a shorted capacitor of polar (Pca21) HfO2 (001) between TaN(001) electrodes, 8 cation planes thick, rock-salt TaN strained to fit the film, abrupt single-domain model, polarization counted from cubic fluorite, at the interface that the polarization points away from by r2SCAN+rVV10 (remark: not checked against measurements; the electrode is strained by up to 6.4%; an electrode reconstructed) → Hf(film)–Ta(electrode) contacts per unit interface area 17.2 per nm², minimum distance between Hf in the film and Ta in the electrode 3.24 angstrom, mean contact distance between the film's hafnium and the electrode's tantalum atoms 3.57 angstrom